Computed values

Co2Mo2W (I4mm) by PBEsol+DMFT → max. long-lived d moment (PM state) 0.665 Bohr magnetons, largest instantaneous d-shell magnetic moment 1.771 Bohr magnetons, ratio of the quasiparticle effective mass to the band mass 1.885
IrVHf2O8 (Cmm2), on the lattice of Hf2NbIrO8 by PBEsol+DMFT → max. long-lived d moment (PM state) 0.122 Bohr magnetons, largest instantaneous d-shell magnetic moment 1.538 Bohr magnetons
TiPtSi (F-43m), at 8 GPa by PBEsol+DMFT → max. long-lived d moment (PM state) 0.000 Bohr magnetons, largest instantaneous d-shell magnetic moment 1.575 Bohr magnetons
SnMn (P2_13), on the lattice of MnGe by PBEsol+DMFT → max. long-lived d moment (PM state) 1.328 Bohr magnetons, largest instantaneous d-shell magnetic moment 2.275 Bohr magnetons, ratio of the quasiparticle effective mass to the band mass 2.794
AlCr5 (P4/mmm) by PBEsol+DMFT → max. long-lived d moment (PM state) 1.097 Bohr magnetons, largest instantaneous d-shell magnetic moment 2.352 Bohr magnetons, ratio of the quasiparticle effective mass to the band mass 1.950
MoTa2Si2 (P4/mbm) by PBEsol+DMFT → max. long-lived d moment (PM state) 0.153 Bohr magnetons, largest instantaneous d-shell magnetic moment 1.737 Bohr magnetons, ratio of the quasiparticle effective mass to the band mass 1.066
Ga2PdHf (P4/mmm) by PBEsol+DMFT → max. long-lived d moment (PM state) 0.029 Bohr magnetons, largest instantaneous d-shell magnetic moment 0.805 Bohr magnetons, ratio of the quasiparticle effective mass to the band mass 1.013
TaVMg2N4 (P2/m), on the lattice of Mg2TiTaN4 by PBEsol+DMFT → max. long-lived d moment (PM state) 1.480 Bohr magnetons, largest instantaneous d-shell magnetic moment 2.069 Bohr magnetons, ratio of the quasiparticle effective mass to the band mass 3.412
FeBa2O2F2 (I4/mmm), on the lattice of Sr2FeO2F2 by PBEsol+DMFT → max. long-lived d moment (PM state) 3.788 Bohr magnetons, largest instantaneous d-shell magnetic moment 3.819 Bohr magnetons
FeMnF6 (R-3) by PBEsol+DMFT (remark: not the ground state) → max. long-lived d moment (PM state) 4.795 Bohr magnetons, largest instantaneous d-shell magnetic moment 4.814 Bohr magnetons
GeTiO4 (C222_1) by PBEsol+DMFT → max. long-lived d moment (PM state) 0.043 Bohr magnetons, largest instantaneous d-shell magnetic moment 1.207 Bohr magnetons
L10 PtCo (P4/mmm), -1.2% uniaxial strain along [110] by PBEsol+DMFT → max. long-lived d moment (PM state) 1.391 Bohr magnetons, largest instantaneous d-shell magnetic moment 1.844 Bohr magnetons, ratio of the quasiparticle effective mass to the band mass 3.215